the reaction AlH2I* → AlH2* + I* on Al-terminated γ-TiAl(110) / RPBE//rev-vdW-DF2 (remark: a bond is so stretched that an adsorbate may be little more than its pieces) / barrier height from the adsorbed reactant to the transition state 0.36 eV
H adlayer on the W(110) surface, surface cell area 1.14 nm² / RPBE//rev-vdW-DF2 / average formation energy per adsorbed species at 0.9 per square nanometre, relative to H$_2$ in the gas phase -0.63 eV / average formation energy per adsorbed species at 2.6 per square nanometre, relative to H$_2$ in the gas phase -0.65 eV / average formation energy per adsorbed species at 5.3 per square nanometre, relative to H$_2$ in the gas phase -0.64 eV / average formation energy per adsorbed species at 7.9 per square nanometre, relative to H$_2$ in the gas phase -0.62 eV / average formation energy per adsorbed species at 10.5 per square nanometre, relative to H$_2$ in the gas phase -0.62 eV / average formation energy per adsorbed species at 14.1 per square nanometre, relative to H$_2$ in the gas phase -0.59 eV
amorphous In-Ga-Zn oxide (In:Ga:Zn = 10:1:1), Ga atom (bonded to 4 O; to 5 O without the defect; 3.60 Å from the defect) at interstitial H (charge -1; as a hydroxyl; nearest metals Ga at 2.4 Å, In at 2.4 Å, Zn at 2.6 Å, In at 2.8 Å and In at 3.1 Å) / LAK on r2SCAN geometries (remark: such values missed their lab check; a learned potential made the glass; metals trap two of the electrons, and in HSE06 such forms are almost never as stable as charge +1; includes a lasting rearrangement of the glass) / C_Q (e²qQ/h) of ⁷¹Ga 22.7 MHz
one Cu ad-atom on Cu(100) covered by 1.0 ML of pseudomorphic Zn / PBEsol (remark: the same calculation in r2SCAN+rVV10 missed its lab check on metal adatoms; the added element's arrangement is assumed) / adatom binding energy relative to the free atom (negative = bound) -3.199 eV
Rh (space group Fm-3m), (331) surface, unreconstructed, vicinal to (111) / r2SCAN+rVV10 on rescaled PBEsol geometries (remark: not checked against measurements) / surface energy per unit area 2.96 J/m^2
α-GeTe (space group R3m, No. 160), Ru$_{Ge}$ / HSE06 (remark: spin-orbit coupling matters here, and is left out; less sure for a partly filled d or f shell; this method missed its lab check) / (0/3−) level relative to the valence band maximum 0.42 eV / (0/3−) level's depth below the conduction band minimum 0.31 eV
Si(110)/SiO$_2$ system, Si dangling bond (backed by three Si, a centre of the Pb family) near the interface, located in Si, interface 2 at a distance of 0.8 Å / HSE06 (remark: one site in one model; one charge is only metastable; this method failed its lab check) / vertical charge transition level above the Si VBM (charge 0 → -1) 1.41 eV / structural relaxation energy after vertical charging, q = 0 to q = -1 0.27 eV / vertical charge transition level above the Si VBM (charge -1 → 0) 0.74 eV / structural relaxation energy after vertical charging, q = -1 to q = 0 0.40 eV / mass-weighted atomic displacement on charge capture or emission, ΔQ (0/-1) 2.7 amu^½ Å
a free-standing (10-10) film of 2 cation layers cut from wurtzite (P63mc) ZnO, bare / r2SCAN+rVV10 (remark: not checked against measurements; the film left that phase as it relaxed, and what it became depends on the search) / distance between cation planes 1 and 2, counting inward from the surface (average of top and bottom faces) 2.646 Å